Compound; Space group; Case; Method; E_f [eV]
Mg2CdZnS4; I-42m; neutral Zn vacancy, Zn-rich; r²SCAN; 4.88
trigonal SrGeTeO6; P312, #149; neutral point defect V_Sr, in the strontium-rich limit; r²SCAN; 13.13
orthorhombic Mn2PO4Cl; Pna21, #33; neutral point defect V_O, Wyckoff position 4a at (0.23, 0.04, 0.35), O-rich limit; r²SCAN+U; 4.76
wurtz-stannite MnCu2SiSe4; -; neutral point defect V_Mn, in the manganese-rich limit; r²SCAN; 1.86